DFT results

orthorhombic ruthenium diboride, (100) slab, 8.6 Å film by WC (remark: doubtful: it includes the strain energy of another functional's geometry) -> γ_surf 2.8 J/m2
orthorhombic La3Pd (Pnma), (100) slab, 3.6 Å film by PBEsol -> workfunction 3.0 eV
orthorhombic silicon diarsenide, two-dimensional structure, 1 layer by PBEsol+D3 -> calculated minimum direct energy gap 1.383 eV
MnN4H8Cl2 (C2/m), neutral Mn-on-Cl antisite, 30-atom cell, from the pure elements by HSE06 -> defect formation energy 6.4 eV
Ta2WC3 (I4/mmm), (001) surface, 19.8 Å film by TM -> D(E) averaged from about 0.2 eV below to about 0.2 eV above E_F 0.367 states/eV per atom
orthorhombic ordered Hf0.5Zr0.5N (Pmmn) by r²SCAN -> V/N 12 Å^3/atom
rhombohedral ordered Ga0.8Al0.2As0.2Sb0.8 (R3m), Ge on the Ga site (Ge(Ga)) (site 4 of 4), 25% Ge by PBEsol -> D(E) averaged from about 0.4 eV below to about 0.4 eV above E_F 0.229 states/eV per atom
tetragonal Ag2Cu2S4Ti (I-42m), Sc on the Ti site (Sc(Ti)), 1 in 4 by PBEsol -> substitution energy E_sub 0.4 eV
Mo3IrPtAl3 (P3) by r²SCAN -> D(E) averaged from about 0.4 eV below to about 0.4 eV above E_F 0.726 states/eV per atom
orthorhombic Co13V3 (Amm2), neutral Co on the vanadium site (Co(V)) (next to 10 Co and 2 V), 32-atom cell, V-rich by PBEsol (remark: doubtful) -> defect formation energy 0.3 eV
rhombohedral Ag2BaIn4Pd (R-3m), (10-10) slab, 4.0 Å film by HSEsol -> D(E) averaged from about 0.2 eV below to about 0.2 eV above E_F 0.532 states/eV per atom
tetragonal Cu2HfS4Zn (P-42m) by BLYP -> V/N 21 Å^3/atom
hexagonal Cu4Ge2Ti3 (P-62m), (10-10) slab, 21.2 Å film by MACE-MPA-0 (machine-learned potential) -> γ_surf 1.8 J/m2
hexagonal AsPb3Zr5 (P63/mcm) by HSE06 -> D(E) averaged from about 0.4 eV below to about 0.4 eV above E_F 0.396 states/eV per atom
trigonal FeO6RuSr (P312) by r²SCAN (remark: doubtful: the gap is so narrow that the bands may be inverted) -> average electron effective mass 2.87 mₑ
Sr4CaO5 (I4/m), (110) surface, 16.9 Å film by MACE-MPA-0+D3(BJ) (machine-learned potential) -> γ_surf 1.2 J/m2
hexagonal GeZr2 (P-62m) by AM05 -> D(E) averaged from about 0.4 eV below to about 0.4 eV above E_F 0.746 states/eV per atom
tetragonal IrW (P4/mmm), (110) slab, 7.8 Å film by r2SCAN+SOC -> γ_surf 3.7 J/m2
Ba3SnCl2, (010) film, about 10 Å thick (on the ordered crystal's own axes), with Sr for the outermost Ba by r²SCAN -> workfunction 2.5 eV
monoclinic NiPt (C2/m) by HISS -> calculated band gap E_g 0.0 eV; vs measured: Pt0.5Ni0.5 (alloy, disordered fcc, Fm-3m): band gap 0 eV (a metal, no gap)
hexagonal CdMgSe3Zn (P63mc), (10-10) slab, 7.2 Å film by r2SCAN+D3(BJ) -> γ_surf 0.5 J/m2
phosphorus, O substitutional (O(P)) in a sheet, 1 in 48 by PBEsol -> substitution energy E_sub -0.8 eV
La4CuPdSn8 (Cm) by PBEsol+DMFT -> largest long-lived d-shell local moment in the paramagnetic state 0.025 μ_B, largest instantaneous d-electron local moment 0.706 μ_B, quasi-particle mass in units of the bare band mass 1.002
Mn2SCl2 (C2/m), Fe substituting for Mn, 1 in 12 by r2SCAN+rVV10 -> unit-cell parameter a 6.288 Å, b lattice parameter 3.644 Å, c lattice constant 8.789 Å, mean dopant–neighbour distance over the 6 closest atoms 2.510 Å, per-atom volume change ΔV/V_0 -0.624 %
tetragonal In3Mg5Sr2 (P-4m2), neutral In on the Mg site (In(Mg)) (site 4 of 4), 30-atom cell by r²SCAN -> avg. 1NN radial relaxation around the defect (+ outward, − inward) -0.034 Å, largest atomic shift in the host crystal 0.135 Å
monoclinic Co2Ir3Rh3Zr8 (Cm) by LDA -> D(E) averaged from about 0.4 eV below to about 0.4 eV above E_F 0.672 states/eV per atom
monoclinic AgInMgSe3 (Cm), (010) slab, 4.2 Å film by r²SCAN -> ionization potential 5.9 eV
hexagonal Ga4MgYb (P-6m2), (11-20) slab, 6.5 Å film by HSE12s (remark: doubtful: it includes the strain energy of another functional's geometry) -> γ_surf 0.9 J/m2
tetragonal AuNiPt4 (P4/mmm), (110) slab, 7.8 Å film by HSEsol (remark: doubtful: it includes the strain energy of another functional's geometry) -> γ_surf 2.1 J/m2
tetragonal Ge2La2Mg (P4/mbm), neutral Ge-site vacancy (V(Ge)), 30-atom cell, from the pure elements by HSE06 (remark: doubtful: it includes the strain energy of another functional's geometry) -> defect formation energy 2.5 eV
tetragonal Ge4InPt3Sr2 (P-4m2), neutral Pt-site vacancy (V(Pt)) (5-fold site), 30-atom cell, from the pure elements by AM05 (remark: doubtful: it includes the strain energy of another functional's geometry) -> defect formation energy 2.1 eV
cubic Cu3S4Zn (P-43m) by LDA -> V/N 17 Å^3/atom